crystal; symmetry; system; theory; remark; result; observed
Mg2CdZnS2O2; Pm; -; SevenNet-0 (machine-learned potential); -; formation enthalpy -1.4 eV/atom; -
NbAs (niobium monoarsenide); I41md; (110) surface plane, thickness t = 4.9 Å; optB88-vdW; -; vacuum work function 4.8 eV; -
PbHCl(11-20); P63/mmc; thickness t = 3.9 Å; DFT-PBE; doubtful: it includes the strain energy of another functional's geometry; surface energy per unit area 0.1 J m-2; -
GeSn3O8; R3m; -; DFT-PBEsol; -; "D_calc 2.894 g/cm^3; ⟨dNN⟩ 1.832 Å; lattice parameter along the a axis 6.072 Å; unit-cell parameter c 30.01 Å; average nearest-neighbor distance around Sn (CN = 4) 1.909 Å"; -
zinc-blende cadmium monosulfide; F-43m; -; PBE+D3(BJ); -; theoretical minimum direct band gap 1.032 eV; band gap = 2.42 eV (sphalerite, 298 K)
Cd2SeTe; P3m1; (11-20) surface, 6.6 Å film; PET-OMAD-S+D3(BJ) (machine-learned potential); -; surface energy per unit area 0.5 J m-2; -
Ga4InAlP3As3; P1; -; PET-OMat-S (machine-learned potential); -; bulk modulus B 64 GPa; -
GaInO3; Cm; neutral vacancy on the In sublattice (V_In) (4-fold site), simulation box of 30 atoms; HSE06@PBE; -; "theoretical electronic gap between occupied and empty levels 0.964 eV; M_tot per cell 3 μ_B; maximum local spin moment 0.473 μ_B"; -
Ga5In3N8; P3m1; substitutional Al on the Ga site (Al_Ga) (site 3 of 5), on 1 of 15 sublattice sites; DFT-r2SCAN; -; "theoretical largest Eg near the Fermi energy 0.570 eV; theoretical electronic gap between occupied and empty levels 0.570 eV"; -
Ge2Sb2Te5 (GST225); Cm; (010) surface plane, thickness t = 6.0 Å; DFT (LDA); doubtful: it includes the strain energy of another functional's geometry; surface energy per unit area 0.2 J m-2; -
NiCo3Si8; Pm-3m; substitutional Cu on the Ni site (Cu_Ni), on 1 of 4 sublattice sites; DFT-r2SCAN; doubtful; substitutional energy 1.4 eV; -
NbZr4N5; C2/m; substitutional O on the N site (O_N) (next to 6 Zr), doped with 10% oxygen; DFT-PBE; doubtful: the cells may differ in a second way, such as a distortion that only some of them made, so their differences needn't come from the stated change; mean density of states in a window of roughly ±0.4 eV centred on EF 0.338 states/eV per atom; -
SnSi3O8; C2/m; -; SevenNet-l3i5 (machine-learned potential); -; formation enthalpy -2.3 eV/atom; -
GaInNAs; Pmm2; substitutional Si on the As site (Si_As), doped with 12.5% silicon, biaxially strained by -2% in the ordered crystal's own (100) plane; DFT-PBEsol; -; "lattice parameter along the a axis 3.551 Å; unit-cell edge length b 3.776 Å; unit-cell parameter c 5.344 Å; mean distance between the dopant and its 4 nearest neighbours 2.458 Å; atomic volume change ΔΩ/Ω0 -2.033 %"; -
TaHfCN; P1; substitutional Mo on the Hf site (Mo_Hf) (site 2 of 3), on 1 of 6 sublattice sites; DFT-PBEsol; -; "lattice parameter along the a axis 3.070 Å; unit-cell edge length b 5.407 Å; unit-cell parameter c 8.128 Å; mean distance between the dopant and its 6 nearest neighbours 2.198 Å; atomic volume change ΔΩ/Ω0 -1.626 %"; -
AlInO3; R3c; neutral vacancy on the O sublattice (V_O), vs. pure elements, 40 atoms/cell; MACE-MPA-0 (machine-learned potential); -; ΔEf 5.4 eV; -